Task: estimate the rev-vdW-DF2 result for the Rh_Al defect 5.5 Å beneath the Al-terminated (110) surface of γ-TiAl (indexed on the four-atom unit cell).
Answer: height of the rhodium atom over the uppermost atoms of the pristine surface -5.57 Å, deviation of the rhodium atom from the regular lattice position 0.02 Å, nearest Rh–Al separation 2.73 Å, nearest Rh–Ti separation 2.81 Å, Bader charge on Rh -2.20 e and maximal displacement magnitude among host atoms 0.10 Å

Q: What does rev-vdW-DF2 give for substitutional Rh on the Ta site 0.6 Å below the N-terminated ε-TaN(10-11) surface?
A: The height of the rhodium atom over the uppermost atoms of the pristine surface is -0.73 Å, the deviation of the rhodium atom from the regular lattice position is 0.56 Å, the nearest Rh–N separation is 2.07 Å, the nearest Rh–Ta separation is 2.55 Å, the Bader charge on Rh is -0.03 e and the maximal displacement magnitude among host atoms is 0.18 Å.

Q: What does rev-vdW-DF2 give for Rh in place of one Al atom in the top plane of the Al/Rh-terminated RhAl(110) surface?
A: The height of the rhodium atom over the uppermost atoms of the pristine surface is 0.01 Å, the deviation of the rhodium atom from the regular lattice position is 0.01 Å, the d(Rh–nearest Rh) is 2.66 Å, the nearest Rh–Al separation is 2.82 Å, the Bader charge on Rh is -0.33 e and the maximal displacement magnitude among host atoms is 0.17 Å.

Task: estimate the rev-vdW-DF2 result for substitutional Rh at the Co site 2.1 Å below the Al/Co-terminated CoAl(110) surface.
Answer: height of the rhodium atom over the uppermost atoms of the pristine surface -2.12 Å, deviation of the rhodium atom from the regular lattice position 0.03 Å, nearest Rh–Al separation 2.49 Å, nearest Rh–Co separation 2.80 Å, Bader charge on Rh -2.25 e and maximal displacement magnitude among host atoms 0.09 Å